1. NaV(SO4)2 (R-3): r2SCAN+U shifted to the HSE06 gap refractive index extrapolated to infinite wavelength 1.69, clamped-ion dielectric permittivity ε(∞) 2.86, 589 nm refractive index 1.71, long-wavelength birefringence 0.004, birefringence Δn at 589 nm 0.002, Abbe number 40
2. LiSbBr4 (P2/m): r2SCAN+rVV10 ⟨V_Bader⟩(Li) 3.9 Å^3, ⟨V_Bader⟩(Sb) 20.2 Å^3, ⟨V_Bader⟩(Br) 37.2 Å^3
3. AgSiF₅ (C2/c): r2SCAN shifted to the HSE06 gap refractive index extrapolated to infinite wavelength 1.43, clamped-ion dielectric permittivity ε(∞) 2.04, 589 nm refractive index 1.43, long-wavelength birefringence 0.008, birefringence Δn at 589 nm 0.008, Abbe number 97
4. Pb2MoO3F4 (Cc): r²SCAN V_zz(Mo) 5.87 ×10²¹ V/m², EFG asymmetry parameter η at the Mo site 0.12, Mo NQCC (absolute value) 3.12 MHz, highest Mo NQR frequency 0.934 MHz